Formula & Case & Functional & Remark & Infrared intensity (per cell, field normal to the surface) [km/mol] \\
\hline
Si(100)-(2×1), with one H on each dimer atom & band of the symmetric C-H stretch of CH3 bonded to C (3 modes per cell) at the reacting site after the step Si-H* + Hf(NEtMe)4 → Si-Hf(NEtMe)3* + HNEtMe, 1.2 nm² cell & r2SCAN+rVV10 & not checked against measurements; this method's intensities are noisy on Si and Ge, and weak ones by twofold or more; the product may have lower forms & 26 \\